At the HSE06 level, monoclinic Ga₂InAl₂As₅ in Cm shows a calculated band-gap energy of 1.53 eV.

According to HSEsol, MoRu in Pmmn has a calculated band-gap energy of 0.00 eV. In the lab, Mo0.5Ru0.5 (alloy) shows a band gap of 0 eV (a metal, no gap).